low-density a-InGaZnO4 model with ρ = 4.75 g·cm⁻³, Zn atom (neighbours O at 1.89, 1.91, 2.04 and 2.12 Å; nearest metal Ga at 3.05 Å; 2.32 Å from the defect) at interstitial H (charge +1; as a hydroxyl; nearest metals Zn at 2.3 Å, Zn at 2.4 Å, In at 2.6 Å, Zn at 2.7 Å and Ga at 2.9 Å) | HSE06 on r²SCAN geometries (remark: such values missed their lab check; a learned potential made the glass) | ⁶⁷Zn quadrupolar coupling constant C_Q 29.7 MHz | quadrupolar asymmetry 0.49